We ran PBEsol on CrNiTe2 [P-3m1] (+3% uniaxial strain along [11-20], other dimensions held) and found that its D(E) averaged from about 0.2 eV below to about 0.2 eV above E_F is 0.699 states/eV per atom, its mean carrier speed at the Fermi energy is 3.803 10⁵ m/s, its spin polarization near the Fermi level is 29.53 %, its maximum atom-resolved spin moment is 2.898 μ_B, its strain energy is 6.740 meV per atom and its axial stress under uniaxial loading (tensile positive) is 3.680 GPa. We ran PBE on a sheet of Ti2Sn2S7Se (+3.2% uniaxial strain along a shortest lattice vector) and found that its D(E) averaged from about 0.2 eV below to about 0.2 eV above E_F is 0.149 states/eV per atom. When BNbC₂ [P3m1] is calculated with r2SCAN, the D(E) averaged from about 0.2 eV below to about 0.2 eV above E_F is 0.459 states/eV per atom. When Bi₂O₂Te [I4/mmm] is calculated with vdW-DF-cx, the D(E) averaged from about 0.2 eV below to about 0.2 eV above E_F is 0.051 states/eV per atom.